- Ga5NP4 in I-4: r²SCAN crystallographic density Dx 4.463 g cm⁻³, avg. NN distance rNN 2.166 Å, a 8.298 Å, cell parameter along the c axis 5.257 Å, first-shell ⟨d⟩ at the Ga site 2.166 Å
- ZrTi3Cu4 in P4mm: r²SCAN crystallographic density Dx 6.799 g cm⁻³, avg. NN distance rNN 2.606 Å, a 4.454 Å, cell parameter along the c axis 6.020 Å, ⟨d⟩ from the Cu site to its 14 NNs 2.824 Å
- TiRu7 in P-6m2: r²SCAN crystallographic density Dx 11.38 g cm⁻³, avg. NN distance rNN 2.644 Å, a 2.721 Å, cell parameter along the c axis 17.20 Å, ⟨d⟩ from the Ti site to its 12 NNs 2.728 Å
- AuPt3 in I4/mmm: r²SCAN crystallographic density Dx 20.55 g cm⁻³, avg. NN distance rNN 2.812 Å, a 3.996 Å, cell parameter along the c axis 7.916 Å, ⟨d⟩ from the Pt site to its 12 NNs 2.817 Å
- LuScTe2BrCl in Pmm2: r2SCAN+D3(BJ) crystallographic density Dx 5.266 g cm⁻³, avg. NN distance rNN 2.739 Å, a 3.992 Å, lattice constant b 5.885 Å, cell parameter along the c axis 7.927 Å, ⟨d⟩ from the Te site to its 4 NNs 2.956 Å
- BeZn5Te6 in P3m1: r²SCAN crystallographic density Dx 5.520 g cm⁻³, avg. NN distance rNN 2.598 Å, a 4.268 Å, cell parameter along the c axis 21.01 Å, ⟨d⟩ from the Be site to its 4 NNs 2.545 Å
- HfTi2S5Se in P3m1: r2SCAN+D3(BJ) crystallographic density Dx 4.582 g cm⁻³, avg. NN distance rNN 2.473 Å, a 3.507 Å, cell parameter along the c axis 17.47 Å, ⟨d⟩ from the Ti site to its 6 NNs 2.466 Å
- Ga2SbTe4 in I4/m: r²SCAN crystallographic density Dx 5.569 g cm⁻³, avg. NN distance rNN 2.712 Å, a 8.209 Å, cell parameter along the c axis 6.828 Å, mean interatomic distance between tellurium and its 2 nearest neighbouring atoms 2.650 Å
- AlRh2Ni in P4/mmm: PBEsol crystallographic density Dx 9.633 g cm⁻³, avg. NN distance rNN 2.538 Å, mean interatomic distance between rhodium and its 12 nearest neighbouring atoms 2.653 Å
- Pt6MgAl in Fm-3m: r²SCAN crystallographic density Dx 17.01 g cm⁻³, avg. NN distance rNN 2.762 Å, a 7.813 Å, mean interatomic distance between aluminum and its 12 nearest neighbouring atoms 2.762 Å, mean interatomic distance between magnesium and its 12 nearest neighbouring atoms 2.762 Å
- Cd4Se3O in Cm: r²SCAN crystallographic density Dx 5.799 g cm⁻³, avg. NN distance rNN 2.433 Å, a 15.16 Å, lattice constant b 4.193 Å, cell parameter along the c axis 7.168 Å, angle β between the conventional lattice vectors a and c 118.0 degrees
- In3AlO6 in R3: r²SCAN crystallographic density Dx 6.734 g cm⁻³, avg. NN distance rNN 1.994 Å, a 5.327 Å, cell parameter along the c axis 14.07 Å, ⟨d⟩ from the O site to its 4 NNs 2.130 Å
- La2Rh4CoNiB2 in I4/mmm: r²SCAN crystallographic density Dx 9.284 g cm⁻³, avg. NN distance rNN 2.256 Å, a 6.027 Å, cell parameter along the c axis 8.162 Å, ⟨d⟩ from the Co site to its 2 NNs 2.029 Å
- BeCu2SnSe3S in P1: HSE06 crystallographic density Dx 5.200 g cm⁻³, avg. NN distance rNN 2.257 Å, a 5.538 Å, lattice constant b 5.566 Å, cell parameter along the c axis 6.673 Å, mean interatomic distance between selenium and its 4 nearest neighbouring atoms 2.424 Å
- MgPt2Zn3 in P6/mmm: r²SCAN crystallographic density Dx 10.49 g cm⁻³, avg. NN distance rNN 2.636 Å, a 5.118 Å, cell parameter along the c axis 4.259 Å, ⟨d⟩ from the Pt site to its 6 NNs 2.592 Å
- MgZnCd2TeSe3 in Cm: r²SCAN crystallographic density Dx 5.000 g cm⁻³, avg. NN distance rNN 2.565 Å, a 14.36 Å, lattice constant b 4.288 Å, cell parameter along the c axis 7.434 Å, angle β between the conventional lattice vectors a and c 99.79 degrees
- KAu2SbSe4 in I-42m: PBEsol crystallographic density Dx 6.827 g cm⁻³, avg. NN distance rNN 2.690 Å, a 7.138 Å, cell parameter along the c axis 8.312 Å, ⟨d⟩ from the Au site to its 4 NNs 2.591 Å
- KTlSi in P-6m2: r²SCAN crystallographic density Dx 4.678 g cm⁻³, avg. NN distance rNN 2.996 Å, a 4.517 Å, cell parameter along the c axis 5.456 Å, ⟨d⟩ from the Tl site to its 3 NNs 2.608 Å
- Zr3PtGa5 in P-62m: r²SCAN crystallographic density Dx 8.682 g cm⁻³, avg. NN distance rNN 2.645 Å, a 6.657 Å, cell parameter along the c axis 4.074 Å, ⟨d⟩ from the Pt site to its 9 NNs 2.684 Å
- Zr2Ta2Cu in I4/mmm: r²SCAN crystallographic density Dx 10.76 g cm⁻³, avg. NN distance rNN 2.843 Å, a 3.324 Å, cell parameter along the c axis 16.99 Å, ⟨d⟩ from the Cu site to its 8 NNs 2.874 Å
- HfNi4Al3 in P4/mmm: PBEsol crystallographic density Dx 8.023 g cm⁻³, avg. NN distance rNN 2.529 Å, a 4.161 Å, cell parameter along the c axis 5.907 Å, ⟨d⟩ from the Ni site to its 13 NNs 2.691 Å
- LiNiBr4 in I-4: HSE06 (remark: not the ground state) crystallographic density Dx 3.197 g cm⁻³, avg. NN distance rNN 2.345 Å, a 6.208 Å, cell parameter along the c axis 10.38 Å, ⟨d⟩ from the Ni site to its 4 NNs 2.302 Å
- Ag2Ga2SeSTe2 in P1: HSE06 crystallographic density Dx 5.561 g cm⁻³, avg. NN distance rNN 2.472 Å, a 6.115 Å, lattice constant b 6.172 Å, cell parameter along the c axis 7.047 Å, ⟨d⟩ from the Ga site to its 4 NNs 2.501 Å
- RaSrMgMoO6 in F-43m: r²SCAN crystallographic density Dx 6.688 g cm⁻³, avg. NN distance rNN 2.131 Å, a 8.073 Å, ⟨d⟩ from the Ra site to its 12 NNs 2.856 Å